HSE06-D3(BJ)//r2SCAN+rVV10 gives the reaction O-H* + O-Pd(hfac)* → (O)2Pd* + Hhfac (later ligand exchange; following O-H* + Pd(hfac)2 → O-Pd(hfac)* + Hhfac; the grafted Pd is bonded to one O and one OH of the surface) on amorphous SiO2 with 4.1 OH per nm² (1.45 nm² cell) (remark: r2SCAN+rVV10 missed its lab check on barriers; may be largely strain; one patch of a glass that a learned potential made) an activation barrier from the start of the path of 1.45 eV and an activation barrier for the reverse reaction, starting from the adsorbed products of 0.08 eV.